Calculated properties

An inhibitor layer of p-toluidine (bound by toluidine → C7H8N* + ½ H2) on bare Cu(111) (1.48 nm² cell, 0.7 molecules per nm²) was studied in r2SCAN+rVV10, where its average C-Cu bond length to the surface equals 2.31 Å, its average N-Cu bond length to the surface equals 2.01 Å, its mean Bader (QTAIM) charge of a molecule's largest adsorbed fragment equals -0.46 e and its Δμ per cell vs. the uninhibited surface (positive for positive end outward) equals 0.63 e Å.